DFT results

1. trigonal CaMn₂P₂ in P3̄m1, +1.5% uniaxial strain along [0001], other dimensions held: GGA-PBEsol magnetic moment 0.68 μB/atom
2. monoclinic ordered Ba₀.₅Sr₀.₅Ca₂P₂ in C2/m: PET-OMat-S+D3(BJ) (machine-learned potential) bulk modulus 42 GPa
3. tetragonal YRu₂P₂ in I4/mmm: HSE12s density of states within about 0.2 eV of the Fermi level 0.265 states/eV per atom
4. trigonal ordered Sn₀.₃₇₅Ge₀.₂₅Si₀.₃₇₅ in P3m1, at 2 GPa: r²SCAN lattice constant a 4.102 Å, lattice constant c 13.82 Å, density 4.828 g/cm³, mean distance to the nearest neighbour 2.487 Å, shortest distance from Ge to its first shell of neighbours 2.406 Å, longest distance from Ge to its first shell of neighbours 2.642 Å
5. tetragonal Rb₂ZnSnTe₄ in I4̄2m: HSE formation energy -0.75 eV/atom
6. tetragonal In₂PdNi in P4/mmm, +6.75% shear strain between [001] and [100]: r2SCAN+SOC density of states within about 0.2 eV of the Fermi level 0.381 states/eV per atom, mean Fermi velocity 8.243 10⁵ m/s, energy relative to the unstrained cell 14.51 meV/atom, shear stress 4.327 GPa
7. Sr3VAsO8 in R3m: GGA-PBEsol (remark: doubtful: the cell and its end members may not have kept one structure) energy of mixing from Sr3V2O8 and Sr3As2O8 in the R-3m structure -0.409 meV/atom
8. monoclinic PtAg₂Cu₃ in P2/m: SevenNet-l3i5 (machine-learned potential) shear modulus (Hill average) 41.06 GPa, Young's modulus (Hill average) 112.5 GPa, Poisson's ratio (Hill average) 0.371, longitudinal speed of sound in a polycrystal 4.174 km/s, transverse speed of sound in a polycrystal 1.893 km/s, elastic Debye temperature 260.4 K